Calculated properties

Formula, Symmetry, Theory, Calculated direct band gap [eV]
PbHgS2, Pmc21, HSE03, 1.956